Calculated properties

compound & space group & system & theory & result \\
\hline
L12 Ga3Sc & Pm-3m & (111) plane strained biaxially by -1.5% & r2SCAN meta-GGA & electronic density of states near the Fermi level (within about 0.2 eV) 0.406 states/eV per atom; direction-averaged Drude plasma frequency 7.009 eV; basal-plane Drude plasma energy ħω_p 6.892 eV; Drude ħω_p (c-axis component) 7.238 eV; direction-averaged resistivity scaling figure of merit (ρ0λ) 9.391 10⁻¹⁶ Ω m²; ab-plane ρ × λ 9.789 10⁻¹⁶ Ω m² \\
CdAg2Zr & Fm-3m & - & r2SCAN meta-GGA & electronic density of states near the Fermi level (within about 0.2 eV) 0.355 states/eV per atom; ⟨vF⟩ 5.869 10⁵ m/s \\